[HSE06] monoclinic La₄Ge₅Si₂ [No. 10]: calculated band gap = 0.00 eV
[r²SCAN+U+rVV10] triclinic C₁₂H₁₄MnN₄O₁₄ [No. 2]: calculated band gap = 0.76 eV
[HSE06] cubic NaInCr₄S₈ [No. 216]: calculated band gap = 1.75 eV
[HSE06] monoclinic MgHF₃ [No. 11]: calculated band gap = 9.57 eV